Compound	Symmetry	Case	Theory	Remark	Result
Li2Al	Cmcm, No. 63	-	DFT (r2SCAN)	-	electronic DOS in a window of about ±0.2 eV centered on the Fermi energy 0.237 states/eV per atom
Mn3Ni	Pm-3m, No. 221	-	DFT (PBEsol)	doubtful	electronic DOS in a window of about ±0.2 eV centered on the Fermi energy 1.348 states/eV per atom; average Fermi velocity 2.720 10⁵ m/s; Hill-averaged shear modulus GH 157.9 GPa; Young's modulus (Voigt–Reuss–Hill average) 402.5 GPa; second-order elastic constant C11 429.0 GPa; second-order elastic constant C12 231.4 GPa
ordered Hg0.5Zn0.5Al3	P4/mmm, No. 123	-1.2% isotropic strain within the (110) plane	DFT (r2SCAN)	-	electronic DOS in a window of about ±0.2 eV centered on the Fermi energy 0.336 states/eV per atom; average in-plane stress (tensile positive) -2.001 GPa
Ta3W2Al5	P4/mmm	on the lattice of Ta3W2Ru5	DFT (PBEsol)	-	electronic DOS in a window of about ±0.2 eV centered on the Fermi energy 0.817 states/eV per atom
TaRuCo2	P4/mmm, No. 123	-	DFT (r2SCAN)	-	electronic DOS in a window of about ±0.2 eV centered on the Fermi energy 0.901 states/eV per atom; average Fermi velocity 3.437 10⁵ m/s
ZrWN2	R-3m, No. 166	-	DFT (PBEsol)	-	electronic DOS in a window of about ±0.2 eV centered on the Fermi energy 0.461 states/eV per atom; average Fermi velocity 6.261 10⁵ m/s
RhPtAl2	P4/mmm, No. 123	-1.5% isotropic strain within the (001) plane	DFT (PBEsol)	-	electronic DOS in a window of about ±0.2 eV centered on the Fermi energy 0.496 states/eV per atom; average Fermi velocity 4.886 10⁵ m/s; energy relative to the unstrained structure 6.791 meV/atom; average in-plane stress (tensile positive) -4.666 GPa
PtGe	P213	-	DFT (r2SCAN)	-	electronic DOS in a window of about ±0.2 eV centered on the Fermi energy 0.296 states/eV per atom
WTaSe2Te2	-	atomically thin sheet	DFT (r2SCAN)	-	electronic DOS in a window of about ±0.2 eV centered on the Fermi energy 0.364 states/eV per atom
Ti6BC3	Amm2	on the lattice of Mo6BC3	r²SCAN+rVV10+SOC	-	electronic DOS in a window of about ±0.2 eV centered on the Fermi energy 0.715 states/eV per atom
ZnRuP2	R3m, No. 160	+2.4% isotropic strain within the (0001) plane	DFT (PBE)	-	electronic DOS in a window of about ±0.2 eV centered on the Fermi energy 0.817 states/eV per atom; average Fermi velocity 3.293 10⁵ m/s
ZrNbGe2	Immm, No. 71	-	WC	-	electronic DOS in a window of about ±0.2 eV centered on the Fermi energy 0.458 states/eV per atom; average Fermi velocity 5.720 10⁵ m/s
TaMoSe3Te	P3m1, No. 156	uniaxially strained by -1.5% along [1-100], zero transverse strain	r²SCAN+rVV10	-	electronic DOS in a window of about ±0.2 eV centered on the Fermi energy 0.564 states/eV per atom
YVS6	-	atomically thin sheet, strained +1.2% along both in-plane axes	DFT (LDA)	doubtful: the average over energy may be far from the value at the Fermi level itself, and can even change the other way	electronic DOS in a window of about ±0.2 eV centered on the Fermi energy 0.330 states/eV per atom
Hg3ZnS2Se2	I4/mmm	-	DFT (PBE)	-	electronic DOS in a window of about ±0.2 eV centered on the Fermi energy 0.364 states/eV per atom
RuCo7	P4/mmm, No. 123	-	vdW-DF-C09	-	electronic DOS in a window of about ±0.2 eV centered on the Fermi energy 1.461 states/eV per atom; spin polarization P close to the Fermi level -26.22 %; largest atomic spin magnetic moment 1.611 Bohr magnetons
VNbS4	P-6m2, No. 187	-	DFT (PBEsol)	-	electronic DOS in a window of about ±0.2 eV centered on the Fermi energy 0.654 states/eV per atom; spin polarization P close to the Fermi level -16.85 %; largest atomic spin magnetic moment 0.785 Bohr magnetons
CoNiSi4	P4/mmm, No. 123	uniaxially strained by -2.4% along [100], zero transverse strain	DFT (PBEsol)	-	electronic DOS in a window of about ±0.2 eV centered on the Fermi energy 0.172 states/eV per atom; energy relative to the unstrained structure 8.018 meV/atom; tension-positive uniaxial stress -8.252 GPa
HgPbBi2	P4/mmm	-	DFT (PBE)	-	electronic DOS in a window of about ±0.2 eV centered on the Fermi energy 0.528 states/eV per atom; average Fermi velocity 9.775 10⁵ m/s
AgIn	C2/m, No. 12	-	revPBE	-	electronic DOS in a window of about ±0.2 eV centered on the Fermi energy 0.336 states/eV per atom; average Fermi velocity 11.89 10⁵ m/s
LuIn2Bi2As	P-6m2	at 1.5 GPa	DFT (PBE)	-	electronic DOS in a window of about ±0.2 eV centered on the Fermi energy 0.058 states/eV per atom
SnGeSe4	P-3m1	-	LDA (VWN)	-	electronic DOS in a window of about ±0.2 eV centered on the Fermi energy 0.303 states/eV per atom
IrCo7	P-6m2, No. 187	-	DFT (PBE)	-	electronic DOS in a window of about ±0.2 eV centered on the Fermi energy 0.987 states/eV per atom; spin polarization P close to the Fermi level -35.16 %; largest atomic spin magnetic moment 1.646 Bohr magnetons
RuBC	P-6m2	-	DFT (PBE)	not the ground state	electronic DOS in a window of about ±0.2 eV centered on the Fermi energy 0.743 states/eV per atom; spin polarization P close to the Fermi level -5.65 %; largest atomic spin magnetic moment 0.834 Bohr magnetons
Ti3S5Te	-	atomically thin sheet	DFT (PBE)	doubtful	electronic DOS in a window of about ±0.2 eV centered on the Fermi energy 0.206 states/eV per atom
Ta2Nb3CN4	P3m1, No. 156	-	DFT (PBE)	-	electronic DOS in a window of about ±0.2 eV centered on the Fermi energy 0.297 states/eV per atom
TiTaCoAl3	Amm2, No. 38	+2.25% isotropic strain within the (010) plane	DFT (LDA)	-	electronic DOS in a window of about ±0.2 eV centered on the Fermi energy 0.465 states/eV per atom; energy relative to the unstrained structure 8.676 meV/atom; average in-plane stress (tensile positive) 4.216 GPa
AuInSn	F-43m	on the lattice of PtInSn	RPBE	-	electronic DOS in a window of about ±0.2 eV centered on the Fermi energy 0.317 states/eV per atom; average Fermi velocity 11.10 10⁵ m/s
InSb3Te6	R3m, No. 160	-	PBE+D3(BJ)	doubtful	electronic DOS in a window of about ±0.2 eV centered on the Fermi energy 0.080 states/eV per atom
B2 NbRu	-	-	SCAN	-	electronic DOS in a window of about ±0.2 eV centered on the Fermi energy 1.501 states/eV per atom; average Fermi velocity 3.328 10⁵ m/s
Sn4C3Ge	Amm2	-	r²SCAN+rVV10	-	electronic DOS in a window of about ±0.2 eV centered on the Fermi energy 0.069 states/eV per atom
W	Im-3m	-	BLYP	-	electronic DOS in a window of about ±0.2 eV centered on the Fermi energy 0.497 states/eV per atom; average Fermi velocity 7.933 10⁵ m/s